Computed values

* Ag₃Pt in #221, -1% uniaxial strain parallel to [001]: r2SCAN meta-GGA lowest optical phonon at the zone centre (negative if imaginary) 109.0 cm⁻¹
* NiCu2In in P4/mmm: r2SCAN meta-GGA elastic Debye temperature 327.3 K
* Ga₃AlNAs₃ in #6: r2SCAN meta-GGA density 5.098 g/cm³, mean distance to the nearest neighbour 2.192 Å, lattice constant a 5.282 Å, lattice constant b 3.816 Å, lattice constant c 7.676 Å, β of the conventional cell 90.25 °
* PbSnZn₂Sb₄ in #82, at 3 gigapascals: r2SCAN meta-GGA lowest optical phonon at the zone centre (negative if imaginary) 35.64 cm⁻¹